amorphous InGaZnO4, O atom (bonded to 3 In and 1 Ga; 2.62 Å from the defect) at interstitial H (charge -1; as H on metal; nearest metals Zn at 1.6 Å, Zn at 1.8 Å, In at 2.7 Å, In at 2.7 Å and Zn at 3.2 Å) by LAK on r²SCAN geometries (remark: such values missed their lab check; a learned potential made the glass; usually not the lowest form at this charge; includes a lasting rearrangement of the glass) => ¹⁷O quadrupole coupling C_Q (eQV_zz/h) -2.79 MHz